Calculated properties

Within ωB97X-D3(BJ), the protolytic elimination of HCl from BCl3 + PH3 to form BCl2PH2 in the gas phase is found to have a molar reaction entropy ΔrS at T = 298 K and p = 1 bar of 8.2 J/(mol K) and a reaction zero-point energy change ΔE_ZPE of -1.3 kJ mol⁻¹. Within RPBE, GeTe [R3m] (polar rhombohedral structure, in tension along [2-1-10], other stresses relaxed) (remark: the same calculation in r2SCAN missed its lab check; in r2SCAN an instability sets in before the peak) is found to have an ideal tensile strength σ_ideal at the first Cauchy stress maximum of 6.58 GPa. the reaction (CH3)2NNH2* → N(CH3)2* + NH2* on Ir(111) precovered with 1.9 hfac per nm² (1.61 nm² cell, hfac: hexafluoroacetylacetonate) was studied in RPBE//rev-vdW-DF2, where its ETS − EIS, with the adsorbed reactant as initial state equals 0.14 eV. Cl/NiSi2(111) (adatom, Si-terminated surface, preadsorbed CH3 at 3.5 nm⁻²) (surface cell area 1.15 nm²) was studied in r2SCAN+rVV10//rev-vdW-DF2 (remark: the same calculation in rev-vdW-DF2 missed its lab check on clean surfaces), where its adsorption energy ΔE_ads (exothermic negative) equals -3.60 eV and its weakening of adsorption relative to the clean surface (positive if weaker) equals 0.07 eV. Within LAK on r2SCAN geometries, a Zn atom (bonded to 4 O; 2.94 Å from the defect) at interstitial H (charge +1; as a hydroxyl; nearest metals Zn at 2.3 Å, Zn at 2.5 Å, Zn at 2.5 Å, In at 2.6 Å and Zn at 2.7 Å) in amorphous In-Zn oxide (In:Zn = 1:2) (remark: such values missed their lab check; a learned potential made the glass; the sign means little, as η is near 1) is found to have a ⁶⁷Zn quadrupolar coupling constant C_Q of 16.4 MHz. The band of the bend of CH bonded to two C (mixed with the skeletal bend at C bonded to two C and Si; the 7th highest in wavenumber of 8 such; one mode per cell) at the reacting site after the step O-H* + SiPh(OMe)3 → O-SiPh(OMe)2* + MeOH on α-cristobalite SiO2(101) with 4.9 single silanols per nm² (1.6 nm² cell) was studied in r2SCAN+rVV10 (remark: not checked against measurements; the product may have lower forms), where its IR intensity per cell with the field normal to the surface equals 0.8 km/mol. Within r2SCAN+rVV10//rev-vdW-DF2, the decomposition of MoBr2* into MoBr* and Br* over the Mo/Si-terminated (110) facet of MoSi2 in its tetragonal phase (remark: the same calculation in rev-vdW-DF2 missed its lab check) is found to have an ETS − EIS, with the adsorbed reactant as initial state of 1.15 eV. Within harmonic transition-state theory on rev-vdW-DF2, Al(Me-amd)(CH3)2* dissociation into Al(Me-amd)(CH3)* and CH3* on Al/Ru-terminated RuAl(110) (Me-amd: N,N'-dimethylacetamidinate) (remark: this method missed its lab check on barriers) is found to have a 200 °C forward rate constant, log10(k/s⁻¹) of 11.4, a 300 °C forward rate constant, log10(k/s⁻¹) of 11.6, a 400 °C forward rate constant, log10(k/s⁻¹) of 11.8, a log10 kb (s⁻¹ per site, unit coverages) at 300 °C of 6.8 and a log10 of the reaction probability per incident gas molecule at 300 °C of 0.0. Within PBEsol on HSE06 geometries, a Si vacancy with added 2 H (charge 0; 2.1 Å into the 4H-SiC from the interface; nearest its centre are H at 0.8 Å, H at 0.9 Å and C at 1.8 Å) in a stack of SiO2 on 4H-SiC(11-20) (remark: atoms' shifts narrowly missed their lab check; one small model of the interface) is found to have a defect-induced initial-state C 1s CLS of a single atom at 1.8 Å from the centre of the defect of -0.20 eV, a defect-induced initial-state C 1s CLS of a single atom at 1.9 Å from the centre of the defect of -0.37 eV, a defect-induced initial-state C 1s CLS of a single atom at 2.2 Å from the centre of the defect of 0.40 eV, a defect-induced initial-state C 1s CLS of a single atom at 2.3 Å from the centre of the defect of 0.27 eV, a defect-induced initial-state Si 2p CLS of a single atom at 2.7 Å from the centre of the defect of -0.11 eV and an initial-state ΔBE(Si 2p) due to the defect (avg. of 2 atoms, 2.9 Å from defect center) of -0.08 eV. An interstitial molybdenum atom in Al2SbAs [P-4m2, #115] (ordered alloy) was studied in HSE06 (remark: a lower state may be missing; a further charge may be stable; this method missed its lab check), where its lowest charge state that is stable equals 0.00 e. Al(N(CH3)2)Cl2 adsorbed on Al/Cu-terminated η2-CuAl(001) (axes b < c < a) was studied in r2SCAN+rVV10//rev-vdW-DF2 (remark: the same calculation in rev-vdW-DF2 missed its lab check on binding energies), where its G_ads (harmonic), 10 Pa, 200 °C equals -1.44 eV, its G_ads (harmonic), 10 Pa, 300 °C equals -1.15 eV and its G_ads (harmonic), 10 Pa, 400 °C equals -0.87 eV. Within binary-encounter-Bethe (BEB) theory on G0W0 levels//ωB97X-D3(BJ), gaseous YHEt2 (name: diethylhydridoyttrium) (remark: not checked against measurements) is found to have a ⟨σ_ion v⟩ for Maxwellian electrons at kT_e = 2 eV of 1.1e-15 m³/s, a ⟨σ_ion v⟩ for Maxwellian electrons at kT_e = 3 eV of 6.9e-15 m³/s, a ⟨σ_ion v⟩ for Maxwellian electrons at kT_e = 5 eV of 3.5e-14 m³/s and a ⟨σ_ion v⟩ for Maxwellian electrons at kT_e = 10 eV of 1.5e-13 m³/s. Within r²SCAN, a Ga atom (bonded to 5 O; to 4 O without the defect; 3.82 Å from the defect) at interstitial H (charge -1; as H on metal; nearest metals Zn at 1.6 Å, Zn at 2.2 Å, Zn at 2.4 Å, Zn at 2.8 Å and Ga at 2.8 Å) in amorphous Ga-Zn mixed oxide with a molar Ga-to-Zn ratio of 1:1 (remark: not checked against measurements; a learned potential made the glass; usually not the lowest form at this charge; includes a lasting rearrangement of the glass; without the cell's charged background, about 0.2 eV higher per unit of positive charge; with the core hole its sign may differ) is found to have a ΔEB(Ga 1s, initial state) with respect to the pristine-film Ga average of 0.22 eV and an initial-state ΔBE(Ga 1s) vs. the same atom without the defect of 0.09 eV. Within r²SCAN, the complex formed by a boron substitutional on indium and an interstitial hydrogen atom in InP (charge +1, C3v symmetry, local vibrational mode: the 9th highest of 10, mostly of atoms other than the defect's H and B, in a phonon gap) (remark: its lab check passed, but had no case like this) is found to have a Δω_harm (H→D at the defect) of -2.3 cm⁻¹ and a ν(H)/ν(D) (harmonic, H → D at the defect) of 1.010. An In atom (bonded to 5 O; to 6 O without the defect; 3.47 Å from the defect) at interstitial H (charge -1; as H on metal; nearest metals In at 1.8 Å, In at 3.1 Å, In at 3.4 Å, In at 3.5 Å and In at 3.5 Å) in amorphous In-Ga-Zn oxide (In:Ga:Zn = 4:1:1) was studied in r²SCAN (remark: not checked against measurements; a learned potential made the glass; usually not the lowest form at this charge; without the cell's charged background, about 0.2 eV higher per unit of positive charge; with the core hole its sign may differ), where its ΔEB(In 1s, initial state) with respect to the pristine-film In average equals 0.13 eV and its initial-state ΔBE(In 1s) vs. the same atom without the defect equals 0.05 eV. Within PBEsol, an Ir adatom on V(110) is found to have a shortest distance to an V atom at the most stable adsorption site of 2.29 Å, a zad − z_top(clean) at the lowest-energy site of 1.70 Å, a Bader charge at the most stable site of -1.04 e and an adatom local spin magnetic moment, magnitude, by Hirshfeld analysis at the energetically most favorable site of 0.00 Bohr magnetons. Within RPBE at r2SCAN's lattice, the complex formed by a silicon substitutional on aluminum and a missing aluminum atom in alpha-Al2O3 [R-3c, #167] (q = +1, point group C3) (remark: the ground state's spin is unsure) is found to have an average Si–O bond length over 3 bonds to the defect Si of 1.781 Å. Interstitial O in cubic Y2O3 [Ia-3] (net spin 0 μB at charge 0 and 1 μB at charge -1, in a metastable form at charge 0) was studied in DD-r2SCAN (remark: a lower electronic state was found; one charge is never the lowest (negative U); one vibration describes it poorly; such values missed their lab check), where its electron–phonon coupling strength (Huang–Rhys factor) in charge state 0, from the geometry of charge state -1 equals 69, its effective mode energy in charge state 0, one-dimensional 0/-1 configuration coordinate equals 45 meV and its effective mode energy in charge state -1, one-dimensional 0/-1 configuration coordinate equals 33 meV. the reaction Hf(NH3)CpCl3* → HfCpCl3* + NH3* on Hf/N-terminated HfN(100) was studied in harmonic transition-state theory on rev-vdW-DF2 (remark: this method missed its lab check on barriers; the barrier may be far too high, as the path may not begin at the reactant's lowest pose), where its log10 kb (s⁻¹ per site, unit coverages) at 300 °C equals 3.5. Within r²SCAN, an H atom (neighbours Ga at 1.59 Å (which has 3 O), Zn at 1.76 Å (3 O); nearest O at 2.61 and 2.67 Å) at an O vacancy with one H 3.3 Å away (charge 0; as H on metal; the missing O was bonded to 1 In, 1 Ga and 1 Zn; the metals nearest to the vacant site are In at 1.7 Å, Zn at 2.1 Å, In at 2.2 Å, Ga at 3.4 Å and In at 3.5 Å) in amorphous In-Ga-Zn-O (In:Ga:Zn = 2:1:2) (remark: not checked against measurements; a learned potential made the glass; this form is never the stable one in HSE06) is found to have an A_iso(¹H) of 2.1 MHz, a weakest principal hyperfine coupling to the hydrogen-1 nucleus of 1.0 MHz, an intermediate-magnitude principal value of the ¹H hyperfine tensor of 1.3 MHz and a largest-magnitude eigenvalue of the ¹H hyperfine matrix of 4.1 MHz. Within PBEsol on rescaled r2SCAN geometries, a substrate-free layer, 1.24 nm thick, parallel to the (111) plane of TiSi2 [Fddd, #70] (cell setting a shortest and c longest, 20 layers thick, Si termination top and bottom with the cut 0.28 Å above the next Si layer, ordered adsorbed O at 4.4 nm⁻² on the top side only) (remark: not checked against measurements; partly reconstructed from the ideal cut; for the clean film: partly reconstructed from the ideal cut) is found to have an energy of adsorption per oxygen atom from 1/2 O2, negative when bound, neglecting zero-point vibrations of -3.85 eV. An ordered monolayer of the phosphonic acid C12H24F3O3P (R-PO(OH)2 → RPO3H* + H*, R = 12,12,12-trifluorododecyl, H* on a surface anion) on bare AlN(10-10) (4.32 molecules per nm², 2 per cell) was studied in rev-vdW-DF2 (remark: protons moved, so the layer isn't quite the equation's product; the molecules pull a cation off the surface, and may etch it), where its N_gauche in the tails equals 0 per cell, its mean number of adsorbate–substrate bonds equals 3 per molecule and its avg. bond length, adsorbate O to substrate Al equals 1.84 Å. A cadmium substitutional on aluminum in Al8SbAs7 [F-43m, #216] (ordered alloy, 16e, local environment 3As+1Sb, average bond 2.49 Å) was studied in r²SCAN, where its nearest-neighbor Cd-As distance (charge state 0) equals 2.52 Å and its off-center distance of the Cd dopant, charge state 0 equals 0.32 Å. Within r²SCAN, WC [P-6m2, #187] (WC-type phase, hydrostatically compressed to 4 GPa, then stretched along [0001], other stresses kept at their preload values, stress and strain measured from the preloaded state) (remark: past the first instability in r2SCAN) is found to have a volume change at 15% tensile strain of 10.0 %, a volume change at 17.5% tensile strain of 11.8 %, a volume change at 20% tensile strain of 13.4 %, a volume change at 22.5% tensile strain of 14.7 %, a volume change at 25% tensile strain of 16.0 % and a volume change at 27.5% tensile strain of 17.3 %.